Simulation summary

With DFT-PBEsol, we obtain for ordered Ge0.1875Si0.8125 [#8] ((001)-plane biaxial strain: -1.6%) a hole eff. mass (directional harmonic avg.) of 0.194 m_0.
Experiment gives ZnO (P63mc) a hole mass of 0.59 m_e (wurtzite). With WC, we obtain for wurtzite zinc oxide a hole eff. mass (directional harmonic avg.) of 0.403 m_0.
With DFT-PBEsol, we obtain for AlBa2SbO6 [#123] (remark: doubtful) a hole eff. mass (directional harmonic avg.) of 1.360 m_0.
Calculations on SnBaN2C2S2Cl2 [#6] with DFT-PBE (remark: doubtful) yield a hole eff. mass (directional harmonic avg.) of 0.961 m_0.
Calculations on AlScIn4N6 [#156] with DFT-PBEsol yield a hole eff. mass (directional harmonic avg.) of 0.327 m_0.
With DFT-PBE, we obtain for MgZn7Te8 [Pm] a hole eff. mass (directional harmonic avg.) of 0.242 m_0.
With PW91, we obtain for ordered Si0.5Ge0.5O2 [#4] ((001) in-plane biaxial strain of +3%, no out-of-plane cell relaxation) (remark: doubtful) a hole eff. mass (directional harmonic avg.) of 2.748 m_0.
Calculations on ordered In0.5Al0.5Sb [#8] with DFT-PBE yield a hole eff. mass (directional harmonic avg.) of 0.103 m_0.
Calculations on magnesium nitride chloride [#166] with DFT (LDA) (remark: doubtful) yield a hole eff. mass (directional harmonic avg.) of 0.626 m_0.
Calculations on WHfO5 [#31] ((010)-plane biaxial strain: +1%) with RPBE yield a hole eff. mass (directional harmonic avg.) of 3.304 m_0.
With DFT-PBEsol, we obtain for ordered Mg0.5Zn0.5Sn0.5Ge0.5O3 [#146] a hole eff. mass (directional harmonic avg.) of 2.341 m_0.
With DFT (r2SCAN), we obtain for ordered Ba0.5Sr0.5HfO3 [#25] (remark: doubtful) a hole eff. mass (directional harmonic avg.) of 1.302 m_0.
Calculations on Ga3ScO6 [#8] with mBJ (remark: doubtful) yield a hole eff. mass (directional harmonic avg.) of 1.496 m_0.
Calculations on CeOSe [#216] with DFT (r2SCAN) yield a hole eff. mass (directional harmonic avg.) of 1.243 m_0.
With DFT-PBE, we obtain for BiNaO2 [#15] (ε_[001] = +1.5%, uniaxial) a hole eff. mass (directional harmonic avg.) of 0.672 m_0, an E_strain of 1.236 meV per atom and a σ_uniaxial (tensile > 0) of 1.762 GPa.
Calculations on ordered W0.25Mo0.75Se2 [#25] with rev-vdW-DF2 (remark: doubtful: two programs disagree under rev-vdW-DF2) yield a hole eff. mass (directional harmonic avg.) of 0.987 m_0.